Simulation summary

monoclinic ZrO2 in P21/c, Y on Zr's site next to interstitial H, charge +1, spin 1/2, about C1 symmetry by PBEsol on HSE06 geometries (remark: a lower, rearranged state exists) -> net spin on all the H atoms 0.00 electrons, net spin on all the O atoms 1.03 electrons, net spin on all the Y atoms 0.01 electrons, net spin on all the Zr atoms -0.03 electrons